Simulation summary

An N atom (in C6H18N3Si; bonded to 2 C and Si; N-C 1.42 to 1.46 Å, N-Si 1.81 Å) of reacted SiH(NMe2)3 (split into C6H18N3Si (on Ru) and H (on Ru)) on clean RuAl(110) surface (adsorbate coverage of 1.00 per nm²) was studied in r2SCAN+rVV10 (remark: other products may be lower), where its height h above the top non-H atom of the adsorbate-free slab equals 3.1 Å.

Within optB88-vdW on rev-vdW-DF2 geometries, an ordered monolayer of the alcohol C4H10O (R-OH → RO* + H*, R = butyl, H* on a surface anion) on clean (001) surface of monoclinic HfO<sub>2</sub> (Γ = 2.53 molecules nm⁻², 2/cell) (remark: this kind of calculation missed its lab check; such changes were mostly too negative) is found to have a WF shift vs. uncoated substrate (flat-band vacuum-level step) of -1.16 eV.

Within HSE06-D3(BJ)//r2SCAN+rVV10, the etch step *OH + *OH → *O + H2O(g) (H2O forming from OH and a neighbouring OH; once the site has reacted with 2 HBr) on pristine (0001) facet of α-Al<sub>2</sub>O<sub>3</sub> (1.37 nm² surface cell) (remark: not checked against measurements; the initial surface may have a lower form; the product is barely a minimum) is found to have a reaction energy (to the adsorbed products, before desorption) of 1.48 eV.

Within r2SCAN on r2SCAN+rVV10 geometries, intact adsorbed AsH3 on O(2×1)/Mo(110) with threefold-hollow adsorption at θ_O = 0.5 (adsorbate coverage of 0.89 per nm²) (remark: at best metastable, as a reacted form is lower) is found to have a work function with the adsorbate present of 4.48 eV.

Within PBE0-D3(BJ)//ωB97X-D3(BJ), the appearance of I⁺ from gaseous CFBrI<sub>2</sub> under electron impact (co-products: CFBrI + 2 e⁻) is found to have a minimum energy thermochemically required for the reaction at 0 K of 12.12 eV.

Within r2SCAN-D4//ωB97X-D3(BJ), the gas-phase dissociative ionization e⁻ + TaOI → TaO + I⁺ + 2 e⁻ (remark: not checked against measurements; includes a large, rough spin-orbit shift; a ground state's spin is unsure) is found to have a minimum energy thermochemically required for the reaction at 0 K of 13.61 eV.

The reaction Hf(OiPr)4 → C12H27HfO4* + H* (by C-H scission; Hf(OiPr)4 = tetraisopropoxohafnium) at a full inhibitor layer of acetylacetone (enol) (bound by Hacac → C5H7O2* + ½ H2; 2.7 per nm²) on clean (110) facet of W (at a gas pressure of 10 Pa, in a 1.48 nm² simulation cell) was studied in transition-state theory on optB88-vdW//r2SCAN+rVV10 (remark: not checked against measurements; with estimated vibrations), where its Arrhenius parameter E<sub>a</sub> for the rate constant from the adsorbed state at 250 °C equals 2.16 eV, its lg(k/s⁻¹) for the reaction starting from the adsorbed state, 250 °C equals -11.2, its log10 of the back-reaction rate constant in s⁻¹ at 250 °C equals 7.1 and its decadic logarithm of the reaction probability per incident molecule at 250 °C equals -21.1.

the aqueous oxidation of the Ge-H bond of Ge(GeH3)2(SiH3)-H (a cluster model of SiGe) by peracetic acid (3 further explicit waters, etchant at 1 mol/L, one-step oxidation) was studied in ωB97M-V/SMD//B3LYP-D4 (remark: this method missed its lab check), where its Gibbs free energy of association of the separated reactants into the reactant complex at 25 °C equals 20.4 kJ/mol and its product-complex free energy at 25 °C, referenced to the free reactants equals -341.4 kJ/mol.

Within r2SCAN+rVV10, β-phase Si<sub>3</sub>N<sub>4</sub>(0001) with 6.0 OH and 6.0 NH per square nanometre and BF<sub>3</sub> adsorbed on it (molecularly adsorbed at 0.67 per nm²) (remark: the surface is metastable, as it has a lower form; a bond of the surface opens) is found to have a d<sub>min</sub>(B_ads-O_surf) of 1.49 Å, a d<sub>min</sub>(H···F) for N-H···F hydrogen bonds donated by the surface of 2.10 Å and a largest B-F bond length change, adsorbed minus free molecule of 0.115 Å.

Within HSE06-D3(BJ)//r2SCAN+rVV10, the etch step (*O)SiF3 + HBr(g) → *OH + SiBrF3(g) (HBr breaking the last Si-O back bond; once the site has reacted with 2 HF) on amorphous SiO<sub>2</sub> with a surface OH density of 4.1 nm⁻² (at the silicon atom originally bound to fluorine at 1.56, 1.57 and 1.57 Å and to oxygen at 1.60 Å, with the 1.60 Å bond being cleaved, 1.45 nm² slab model) (remark: one patch of a glass that a learned potential made; one site of one small amorphous model; the surface is metastable, as it has a lower form) is found to have an E<sub>LUMO</sub> − E<sub>vac</sub> of the slab (after the step, any gaseous product desorbed) of -1.58 eV.

Within r2SCAN ΔSCF on r2SCAN+rVV10 geometries, a Si atom (bonded to 2 H and 2 N) of intact adsorbed SiH2(NHtBu)2 on CoSi<sub>2</sub>(111) (bare, Si-Co-Si termination) (adsorbate coverage of 0.91 per nm²) (remark: not checked against measurements; at best metastable, as a reacted form is lower) is found to have a core-level Si 2p3/2 binding-energy shift (relative to Si bonded to 2 H and 2 N in gaseous SiH2(NHtBu)2, after adding the adsorbate-free surface's work function) of 0.07 eV, an initial-state part of the Si 2p3/2 shift (relative to Si bonded to 2 H and 2 N in gaseous SiH2(NHtBu)2, after adding the adsorbate-free surface's work function) of 2.07 eV and a final-state (screening) part of the Si 2p3/2 shift (relative to Si bonded to 2 H and 2 N in gaseous SiH2(NHtBu)2, after adding the adsorbate-free surface's work function) of -2.00 eV.

the reaction TiCl4* + SiH3* → TiCl3* + SiH3Cl* on Si-terminated C49-TiSi2(021) (axes a < c < b) was studied in harmonic transition-state theory on RPBE//rev-vdW-DF2 (remark: the surface itself rearranges; DFT didn't follow the whole path), where its common logarithm of the rate constant of the back reaction in s⁻¹ per site, at 300 °C and unit coverages equals 7.1.

Ni3C in R-3c (r2SCAN structure) was studied in r2SCAN + Boltzmann transport with a constant mean free path (remark: this method missed its lab check; the bands' parts of the mean Hall coefficient nearly cancel, so unequal scattering could change even its sign), where its low-field ordinary Hall constant at 295 K for a field applied along the a direction (positive if hole-like) equals -1.19 ×10⁻¹⁰ m³/C, its low-field ordinary R<sub>H</sub> (295 K, H ∥ c) equals 1.42 ×10⁻¹⁰ m³/C and its directional mean of the ordinary Hall coefficient for ω<sub>cτ</sub> ≪ 1 at 295 K (R<sub>H</sub> < 0 for electrons) equals -0.319 ×10⁻¹⁰ m³/C.

The removal of one surface atom as SiCl2(g) on Si(100)-(2×1) passivated with one H per dimer atom (two per dimer) at an adsorbed HCl coverage of 1.7 per nm² (1.18 nm² surface cell) was studied in r2SCAN+rVV10 (remark: not checked against measurements; a rebuilt layer, which a real surface needn't reach; an upper bound), where its removal energy of the most easily removed site found, with surface species providing any ligands equals 5.25 eV.

Zr-doped anatase TiO<sub>2</sub> (5 Zr replacing Ti per 8 f.u.) (one SQS realization, zero-stress geometry, s.g. P2) was studied in r2SCAN+rVV10 (remark: not checked against measurements), where its average Ti bond length equals 1.967 Å, its length of the shortest bond to any titanium atom equals 1.927 Å, its Ti effective coordination number equals 5.9, its maximum titanium offset with respect to its site in the ideal structure equals 0.06 Å, its average Zr bond length equals 2.079 Å and its length of the shortest bond to any zirconium atom equals 2.028 Å.

A W<sub>i</sub> center in 4H-carborundum in P6<sub>3</sub>mc (4H polytype, neutral charge state, defect concentration 1 × 10²⁰ cm⁻³, directionally averaged) was studied in HSE06 (partly with r2SCAN force constants) + T-matrix and Boltzmann transport (remark: the same calculation in r2SCAN missed its lab check; from a small supercell, whose images affect the defect strongly), where its phonon thermal conductivity k<sub>ph</sub> at room temperature for a Casimir length of 20 nm equals 19.9 W m⁻¹ K⁻¹, its phonon thermal conductivity k<sub>ph</sub> at room temperature for a Casimir length of 100 nm equals 34.4 W m⁻¹ K⁻¹ and its phonon thermal conductivity k<sub>ph</sub> at room temperature for a Casimir length of 1000 nm equals 50.0 W m⁻¹ K⁻¹.

Within r2SCAN ΔSCF on HSE06 geometries, an O atom (bonded to 3 Al at 1.74 to 1.90 Å; 2.6 Å from the defect's centre; 4.7 Å into the amorphous Al2O3 from the interface) at an O vacancy (charge +2; 5.4 Å into the amorphous Al2O3 from the interface) in a stack of a-Al<sub>2</sub>O<sub>3</sub>/(-201) β-Ga<sub>2</sub>O<sub>3</sub> heterostructure (remark: atoms' shifts narrowly missed their lab check; one small model of the interface; the glass has partly ordered; includes a wider rearrangement of the stack; atoms move off their sites; includes this model's interface dipole) is found to have a core-level O 1s binding-energy shift (relative to the mean line inside the β-Ga2O3 without the defect) of 0.68 eV.

Within ωB97M-V//ωB97X-D3(BJ), the gas-phase dissociation Ru(C6H6)⁻ → Ru⁻ + C6H6 (remark: not checked against measurements; unsure, as CCSD(T) disagrees; an atom's spin-orbit lowering may be too small) is found to have a reaction energy for dissociation at 0 K of 1.22 eV.

the sulfur–yttrium neutral-atom pair in isolation (different orbitals for different spins, lowest state found) was studied in scalar-relativistic r2SCAN, where its twice the total spin projection (2S_z) at 1.1 Å equals 3, its twice the total spin projection (2S_z) at 1.2 Å equals 3, its twice the total spin projection (2S_z) at 1.3 Å equals 3, its twice the total spin projection (2S_z) at 1.4 Å equals 1, its twice the total spin projection (2S_z) at 1.5 Å equals 1 and its twice the total spin projection (2S_z) at 1.6 Å equals 1.

ScNi2 in Fd-3m (r2SCAN structure) was studied in HSE06 + Boltzmann transport with a constant relaxation time (remark: the same calculation in r2SCAN missed its lab check on Hall coefficients for a constant mean free path), where its ordinary Hall coefficient R<sub>0</sub> in the weak-field limit at 295 K (negative for electron-like carriers) equals 1.95 ×10⁻¹⁰ m³/C.

an isolated Ru adatom on single-layer MoS<sub>2</sub> was studied in r2SCAN+rVV10 (remark: this method missed its lab check on barriers), where its E<sub>a</sub> for hopping along the fast-diffusion direction equals 0.875 eV.

the decomposition of surface-bound CH<sub>3</sub>F to surface-bound CH<sub>3</sub> and fluorine adatom on Ru(0001) was studied in optB88-vdW//rev-vdW-DF2 (remark: the same calculation in rev-vdW-DF2 missed its lab check), where its reaction barrier measured from the adsorbed reactant equals 1.52 eV and its E<sub>TS</sub> relative to the gas-phase reactant equals 1.19 eV.

The etch step (*Ge)GeHCl2 + HF(g) → *GeH + GeHCl2F(g) (HF breaking the last Ge-Ge back bond) on hydrogen-terminated germanium (111) with one Ge-H bond per top-layer atom (1.25 nm² surface cell) was studied in HSE06-D3(BJ)//r2SCAN+rVV10 (remark: not checked against measurements), where its binding energy of the reactant to the surface (negative if bound) equals -0.24 eV, its energy of the separated products relative to the separated reactants equals 0.52 eV, its ΔE<sub>rxn</sub> from isolated reactants to adsorbed products (before desorption) equals 0.16 eV and its desorption energy of the gas-phase product equals 0.35 eV.

The reaction Hf(NMe2)4 → Hf(NMe2)3* + NMe2* (Hf(NMe2)4 = tetrakis(dimethylamido)hafnium) at a full inhibitor layer of methanethiol (bound by MeSH → CH3S* + ½ H2; 6.1 per nm²), less one molecule per cell, on clean (111) facet of Cu (1.48 nm² supercell) was studied in optB88-vdW//r2SCAN+rVV10 (remark: not checked against measurements; the inhibitors move aside, over an unknown barrier), where its E<sub>TS</sub> − E(separated reactants) equals 0.06 eV, its energy barrier with respect to the adsorbed state equals 0.69 eV and its energy change of reaction from isolated reactants to adsorbed products equals -0.18 eV.

Within LAK on r2SCAN geometries, an In atom (bonded to 6 O at 2.05 to 2.57 Å) in amorphous indium-zinc oxide (1:3 In:Zn) (defect-free, melt-quenched sample 3) (remark: such values missed their lab check, which had only other elements; a learned potential made the glass) is found to have an indium-115 quadrupolar coupling C_Q of -294 MHz.

Within LAK ΔSCF on r2SCAN geometries, the nearest metal to an H on metal at an O vacancy holding two H (charge +2) in Ga<sub>2</sub>O<sub>3</sub> (amorphous) (remark: not checked against measurements; a learned potential made the glass; without the cell's charged background, about 0.2 eV higher per unit of positive charge) is found to have a Ga 2p BE shift vs. the defect-free film's Ga mean (average of 4 Ga sites) of 0.35 eV, a Ga 2p BE shift vs. the defect-free film's Ga mean (lowest of 4 Ga sites) of -0.06 eV and an E<sub>b</sub>(Ga 2p, highest of 4 Ga sites) − E<sub>b</sub>(Ga 2p, defect-free film mean) of 0.65 eV.

Within r2SCAN with HSE06 band edges, a W<sub>i</sub> center in tetraboron carbide in Cm (at the chemical-potential limit giving the lowest formation energy, Δμ(W) = -0.78 eV (elemental reference)) (remark: a lower state may be missing; an unsure finite-size correction; not checked against measurements) is found to have an E<sub>f</sub>(q = +3, E<sub>F</sub> = E<sub>VBM</sub>) of 5.77 eV and an E<sub>f</sub>(q = -4, E<sub>F</sub> = E<sub>VBM</sub>) of 22.52 eV.

Within rev-vdW-DF2, the reaction 12 Al(CH3)2Cl(g) + ScBr3(g) → Al3Sc(s) + 6 Al(CH3)Cl2(g) + 3 AlBr(g) + 18 CH3(g) (remark: this method missed its lab check, putting depositions too far uphill) is found to have an E<sub>elec</sub>(products) − E<sub>elec</sub>(reactants) of 36.94 eV, a Gibbs free energy change at 200 °C for gaseous reactants and products each at 1 bar of 26.77 eV, a Gibbs free energy change at 300 °C for gaseous reactants and products each at 1 bar of 24.99 eV and a Gibbs free energy change at 400 °C for gaseous reactants and products each at 1 bar of 23.23 eV.

Within HSE06 on r2SCAN+rVV10 geometries, polar orthorhombic (Pca21) Hf0.5Zr0.5O2 with W on 12.5% of the cation sites and compensating vacancies on 6.25% of the cation sites (stress-free, one quasi-random Zr14Hf12W4O64 cell, uniform polarization reversal with oxygen crossing the cation planes, through Pbcm) (remark: the polar phase is strongly distorted; the band's highest image may be no saddle) is found to have a computed band gap (at the transition state) of 3.28 eV.

Within detailed balance with unit sticking on RPBE//rev-vdW-DF2, WBr5 adsorbed on Si-terminated tetragonal WSi2(112) (remark: the same calculation in rev-vdW-DF2 missed its lab check on binding energies) is found to have a log10(k<sub>d</sub>/s⁻¹) for desorption at 200 °C of 0.5, a log10(k<sub>d</sub>/s⁻¹) for desorption at 300 °C of 3.6 and a log10(k<sub>d</sub>/s⁻¹) for desorption at 400 °C of 5.7.

NiAs-type PtSb in P63/mmc (r2SCAN structure) was studied in DFT (r2SCAN), where its areal ballistic conductance for transport normal to the (0001) plane equals 0.722 ×10¹⁵ S/m², its areal ballistic conductance for transport normal to the (10-10) plane equals 0.697 ×10¹⁵ S/m², its areal ballistic conductance for transport normal to the (11-20) plane equals 0.707 ×10¹⁵ S/m² and its areal ballistic conductance for transport normal to the (10-11) plane equals 0.694 ×10¹⁵ S/m².

Within DFT (r2SCAN), the superlattice extrinsic stacking fault on (111) in TiAl in P4/mmm (with a shift of 1/6[11-2] on each of two neighbouring planes) (remark: rough) is found to have an expansion normal to the fault plane of -0.02 Å.